SrPd₂Zn (space group C2/m, no. 12), neutral Zn monovacancy (site 2 of 2), 36-atom supercell; r2SCAN+SOC; electronic DOS in a window of about ±0.4 eV centered on the Fermi energy 0.331 states/eV per atom
SnS2 (space group Pa-3); r2SCAN meta-GGA; D_calc 4.797 g/cc; mean NN distance 2.587 Å; unit-cell parameter a 6.326 Å; average distance between S and its 3 nearest neighbours 2.587 Å; vs measured: SnS2 (P-3m1): density = 4.49 g/cm³
WMoS₂Se₂ (space group C2/m, no. 12), nanosheet, N = 3 layers; r2SCAN+D3(BJ); cleaving energy 0.5 J/m²
Pd₃Ag (space group P6₃/mmc, no. 194), (0001) surface plane, film thickness 6.9 Å; SOGGA; specific surface energy 1.6 J/m²
lithium niobate-type MgTiO₃, substitutional Ba impurity at the Ti site, 1 out of 14; optB88-vdW; net spin magnetic moment per cell 2 μ_B; maximum atom-resolved spin moment 0.379 μ_B
SrZrO₃ (space group C2/m, no. 12), neutral Zr monovacancy, 40-atom supercell; DSH; theoretical highest occupied to lowest unoccupied eigenvalue gap 2.424 eV; net spin magnetic moment per cell 4 μ_B; maximum atom-resolved spin moment 0.939 μ_B
Cs₂K₃NaI₆ (space group Cm, no. 8); MACE-MPA-0 (machine-learned potential); E_form -1.6 eV atom⁻¹
TiPdIn (space group P6₃/mmc, no. 194); DFT (PBEsol); K_0 139 GPa
PbTiAlSnO₆ (space group Pm, no. 6); DFT (PBEsol); volume 12 A^3/atom
SrPtZn (space group P-62m, no. 189), (10-10) surface plane, film thickness 12.5 Å; DFT-LDA (remark: doubtful: it includes the strain energy of another functional's geometry); specific surface energy 1.0 J/m²
Zr₃Ir₂RhGa₃ (space group P-62m, no. 189), (10-10) surface plane, film thickness 18.6 Å; HISS (remark: doubtful); electronic DOS in a window of about ±0.2 eV centered on the Fermi energy 0.448 states/eV per atom
tetragonal SrTiO₃ (space group I4/mcm, no. 140), substitutional Mo impurity at the Ti site, 1 out of 8; r2SCAN meta-GGA; unit-cell parameter a 5.525 Å; c-axis length 7.873 Å; avg. dopant–NN distance (6 neighbors) 1.983 Å; atomic volume change ΔΩ/Ω_0 0.836 %
Y2ScAlO6 (space group R-3), (11-20) surface, 5.5 Å film; HSE03; theoretical E_g^dir 4.839 eV
Sr₆Rh₂Ag (space group P-31m, no. 162); r2SCAN meta-GGA; electronic DOS in a window of about ±0.4 eV centered on the Fermi energy 0.550 states/eV per atom
Ga₂AlAs₃ (space group P2₁, no. 4), neutral Ga antisite on the Al site, 72-atom supercell; HSE06 hybrid DFT; theoretical widest DOS gap near the Fermi level E_F 1.817 eV; theoretical highest occupied to lowest unoccupied eigenvalue gap 1.817 eV
2H-NbSe₂, substitutional As impurity at the Se site, 1 out of 16; rVV10 (remark: doubtful: the cell isn't fully relaxed); electronic DOS in a window of about ±0.4 eV centered on the Fermi energy 0.763 states/eV per atom
Ta5Nb3C4 (space group Cm); HSE06 hybrid DFT; E_form -0.7 eV atom⁻¹
CoSnF6 (space group R-3), (10-10) surface, 6.0 Å film; HSE12 (remark: doubtful: it includes the strain energy of another functional's geometry); specific surface energy 0.6 J/m²
Ag₈In₂Sn (space group C2/m, no. 12), (100) surface plane, film thickness 14.3 Å; r2SCAN meta-GGA; mean NN distance 2.887 Å; film thickness (nucleus to nucleus) 13.58 Å; min. internuclear distance 2.842 Å
MgCdHg₂Te₄ (space group R3m, no. 160), (11-20) surface plane, film thickness 11.5 Å; HSE06 hybrid DFT; mean NN distance 2.782 Å; film thickness (nucleus to nucleus) 9.725 Å; min. internuclear distance 2.731 Å
AuO (space group I4₁/a, no. 88), (110) surface plane, film thickness 9.6 Å; DFT (PBEsol); specific surface energy 0.8 J/m²
Ti6Ir5 (space group Cmmm), (010) surface, 12.7 Å film; r2SCAN meta-GGA; work function Φ 4.3 eV
SrCaU₂O₈ (space group P2/m, no. 10); B3PW91; theoretical widest DOS gap near the Fermi level E_F 3.926 eV; theoretical highest occupied to lowest unoccupied eigenvalue gap 3.926 eV
KNaLaNbO₅ (space group P4/nmm, no. 129), (100) surface plane, film thickness 5.8 Å; r2SCAN meta-GGA; ionization potential (IP) 5.3 eV